| Compound | Space group | System | Theory | Remark | Result |
|---|---|---|---|---|---|
| trigonal TaHf2S4Se2 | P-3m1 | substitutional Sb impurity at the S site (site 2 of 2), 1-in-16 replacement | optB86b-vdW | - | density of states within about 0.4 eV of the Fermi level 0.306 states/eV per atom |
| (100) tetragonal ordered CdSn0.5Si0.5As2 surface | I-4 | 12.0 Å thick layer | HSE06 | - | surface energy 0.69 J/m² |
| Ti2AlC MAX phase | P63/mmc | V substituting for Al, 1 in 8 | r2SCAN | - | lattice constant a 3.046 Å; lattice constant c 13.76 Å; mean distance from the doped site to its 12 nearest neighbours 2.966 Å; change in volume per atom -0.266 % |
| CrP | - | thin film exposing the (100) face, ≈9 Å thick, Cr → Mo substitution at the outermost Cr sites | PBEsol | - | calculated band gap 0.00 eV |
| monoclinic Cd2Rb2SSe2 | C2/m | neutral Cd monovacancy, pure-element reservoirs, 28-atom supercell | PET-OMat-S+D3(BJ) (machine-learned potential) | - | formation energy 2.96 eV |
| orthorhombic Fe4La2AsPN2 | Amm2 | - | r2SCAN | doubtful: the cell and its end members may not have kept one structure | energy of mixing from LaFe2PN and LaFe2AsN in the Cmcm structure -197.4 meV/atom |
| (100) tetragonal CuKFCl2 surface | I4/mcm | 7.0 Å thick layer | PBEsol | - | calculated band gap 0.00 eV |
| tetragonal Al3Co2Ir | P4/mmm | substitutional Mn impurity at the Ir site, 1-in-4 replacement | rVV10 | - | density of states within about 0.4 eV of the Fermi level 0.456 states/eV per atom; spin polarisation near the Fermi level -28.12 %; net spin moment of the cell 0.578 μB; largest spin moment on one atom 1.456 μB |
| monoclinic AuY7O12 | C2/c | widely separated impurity pair | HSE06 | doubtful: the cells may be in different spin or electronic states, so their differences needn't come from the stated change | interaction energy of the pair (negative for attraction) 0.006 eV |
| monoclinic Nb2PdS4Se2 | C2/m | freestanding sheet, 2 layers thick | r²SCAN+D3(BJ)-ATM | - | density of states within about 0.2 eV of the Fermi level 0.166 states/eV per atom |
| PtNi2Si3 | R3m | Sn substituting for Si (site 1 of 3), 1 in 12 | optB88-vdW | - | density of states within about 0.4 eV of the Fermi level 0.403 states/eV per atom |
| tetragonal CoRhP | P4/nmm | - | PET-OMat-S (machine-learned potential) | - | shear modulus (Hill average) 92.57 GPa; Young's modulus (Hill average) 244.1 GPa; elastic constant C11 316.5 GPa; elastic constant C12 153.3 GPa; elastic constant C13 161.1 GPa; elastic constant C33 463.3 GPa |